DFT results

## O1-NiO2, substitutional zinc on the nickel site (Zn_Ni), 11.1% Zn
GW (G0W0@r²SCAN) results
calculated widest gap near the Fermi level: 0.942 eV
calculated gap between filled and empty levels: 0.684 eV

## Si7C (Cm), Ga substituting for C (site 2 of 2), 1 in 4
WC results
density of states within about 0.4 eV of the Fermi level: 0.145 states/eV per atom

## Fe-Ir-Co compound FeIr4Co3 (C2/m), substitutional ruthenium on the iridium site (Ru_Ir), 1 in 16
HSE12s results
density of states within about 0.4 eV of the Fermi level: 0.522 states/eV per atom
spin polarisation near the Fermi level: -8.93 %
net spin moment of the cell: 50.28 μB
largest spin moment on one atom: 3.723 μB

## barium gold germanide (BaAu3Ge) (C2/m), substitutional nickel on the gold site (Ni_Au) (4-fold site), 1 in 18
r²SCAN results
density of states within about 0.4 eV of the Fermi level: 0.371 states/eV per atom

## Co-Pt-Cu compound Co3PtCu4 (P2/m), neutral platinum-on-cobalt antisite defect (Pt_Co) (next to 6 Co, 4 Cu and 2 Pt), 32-atom cell, from the pure elements
r²SCAN results
formation energy: -0.5 eV

## W-Pd compound WPd3 (Pmmn)
HSE06 results
calculated band gap: 0.0 eV

## barium magnesium germanide (Ba2Mg6Ge3) (P31m), neutral missing barium atom (v_Ba), 33-atom cell, from the pure elements
r²SCAN results
formation energy: 3.0 eV

## CoSi (P21/c), (001) surface, 9.0 Å film
r²SCAN results
mean distance to the nearest neighbour: 2.278 Å
distance between the film's outermost nuclei: 7.407 Å
shortest distance between two atoms: 2.244 Å

## Fe-Co-Al compound Fe4CoAl5 (P4/mmm)
PBEsol+DMFT results
largest lasting moment of a d shell in the paramagnet: 0.621 μB
largest instantaneous moment of a d shell: 1.741 μB

## Sc-Zr-Al compound ScZr12Al3 (P4/mmm), neutral missing zirconium atom (v_Zr) (site 5 of 5), 32-atom cell, from the pure elements
HSE06 results
remark: doubtful: it includes the strain energy of another functional's geometry
formation energy: 2.5 eV

## yttrium bismuth telluride (Y3BiTe2) (C2/m)
PBEsol results
remark: doubtful: it relaxed to a cell whose proportions differ from the given one's by over 8%
lowest optical phonon at the zone centre (negative if imaginary): 39.61 cm⁻¹

## Mg3Pd4Al2 (P-3m1)
r²SCAN results
lattice constant a: 4.370 Å
lattice constant c: 8.375 Å

## gadolinium gold silicide (GdAu2Si2) (I4/mmm), (100) slab, 6.3 Å film
HSE12s results
work function: 4.4 eV

## RbMgMnCl6 (C2), (100) surface, 13.0 Å film
PBEsol results
ionization energy: 6.5 eV

## Tl2PtCl5Br (I4mm), (100) surface, 10.4 Å film
LDA results
ionization energy: 7.0 eV

## Ti-Ta-Sn compound TiTaSn, (001) film, about 7 Å thick, with Al for the outermost Sn
optB86b-vdW results
work function: 4.5 eV

## magnesium zirconium nitride (MgZr6N) (P-1), substitutional niobium on the zirconium site (Nb_Zr) (14-fold site), 1 in 18
r²SCAN results
lattice constant a: 5.271 Å
lattice constant b: 5.843 Å
lattice constant c: 5.906 Å
mean distance from the doped site to its nearest neighbour: 2.165 Å
change in volume per atom: -0.929 %

## cesium molybdenum oxide (CsMoO3) (P21/m), (001) slab, 14.2 Å film
r²SCAN results
magnetic moment: 0.2 μB per atom

## ordered Pt3Si0.5Ge0.5 (Cm)
r²SCAN+rVV10 results
density of states within about 0.4 eV of the Fermi level: 0.326 states/eV per atom

## Ca-Pd-Ag compound Ca2Pd3Ag (R-3m)
LDA results
density of states within about 0.4 eV of the Fermi level: 0.429 states/eV per atom

## Mn-Fe-Ni compound MnFe2Ni (P3m1)
MEAM (force field) results
shear modulus (Hill average): 53.48 GPa
Young's modulus (Hill average): 145.0 GPa
elastic constant C11: 249.0 GPa
elastic constant C12: 140.1 GPa
elastic constant C13: 114.2 GPa
elastic constant C33: 267.6 GPa

## In-Sn compound In3Sn (I4/mmm)
optB88-vdW results
density of states within about 0.2 eV of the Fermi level: 0.465 states/eV per atom
mean Fermi velocity: 12.76 10⁵ m/s

## Co-Pt compound CoPt (I41/amd), (110) slab, 9.2 Å film
HSE06 results
work function: 4.6 eV

## Pt3S4Te2 (C2/m)
r²SCAN results
density of states within about 0.2 eV of the Fermi level: 0.198 states/eV per atom